DFT results

| Formula | Symmetry | Case | Functional | DMFT band gap in the paramagnetic phase [eV] | Largest PM-state long-lived site magnetic moment along one axis calculated with DMFT [μ_B] | Largest equal-time local moment along one axis in DMFT [μ_B] |
|---|---|---|---|---|---|---|
| rhombohedral O24 Ti15 Y1 | #148 | double counting: following, bands: pbesol, kelvin: 600 | PBEsol+DMFT at 600 K, paramagnetic | 0.3 | 0.95 | 1.33 |